Calculated properties

crystal; space group; case; method; remark; result
AlN; -; Al-site Pt, within the relaxation time approximation at 300 K, 1 × 10^20 defects per cm^3, each with charge +1 and 2 unpaired electrons, no scattering by free carriers; r2SCAN + T-matrix and Boltzmann transport; "this method missed its lab check on dopants that give free carriers; the defect's scattering is probably a little low; leaves out scattering by the defect's spin or reorientation"; "phonon frequency at 50% thermal conductivity accumulation 6.7 THz; phonon mean free path at 50% cumulative thermal conductivity 62 nm"
Ta2AlC; P63/mmc; Mn migration by the interstitial mechanism; r2SCAN; -; "Mn magnetic moment in the lowest-energy configuration 2.55 Bohr magnetons; relaxation volume in the lowest-energy state 10.7 Å³; shortest Mn-Al distance in the lowest-energy state 2.28 Å; shortest Mn-Ta distance in the lowest-energy state 2.62 Å"